RPBE//r2SCAN+rVV10 gives the ligand transfer F* + SiCl3(CH3) → Cl* + SiFCl2(CH3), which hands Cl to a top Sc atom (originally bonded to 5 F) on ScF₃(100) surface at its five-coordinated site (1.62 nm^2 surface supercell) (remark: r2SCAN+rVV10 missed its lab check on barriers; a more strongly bound state lies off this path; the barrier may be largely the molecule's release from another site) an overall barrier (largest rise from any state to a later one, desorption included) of 0.85 eV.

PBEsol + Landauer transport gives copper at a Σ3 (112)[1-10] symmetrical tilt grain boundary in face-centered cubic rhodium (substitutional solute on the Rh site, 5.65 atoms nm⁻²) (remark: the same calculation in r2SCAN missed its lab check on pure metals' clean boundaries; may not be converged) a specific resistance added to the clean boundary's of 0.079 fΩ m², a specific resistance of 0.465 fΩ m², a mean electron reflection probability of 51.6 % and a Landauer conductance per area of 1.112 ×10¹⁵ S/m².